Calculated properties

formula	system	theory	remark	result
the gas-phase dissociation AlH2(AsH3) → AlH2 + AsH3	-	r²SCAN-D4//ωB97X-D3(BJ)	not checked against measurements	BDE at 0 K 0.52 eV
an O vacancy with added N near the interface of amorphous HfO2 on amorphous InGaZn4O7	6.7 Å into the amorphous InGaZn4O7 from interface 1	hybrid DFT (HSE06)	one site in one model; not checked against measurements	E_b(N) at constant q = 0 (vs. free N atom, E_b > 0 means bound) 3.91 eV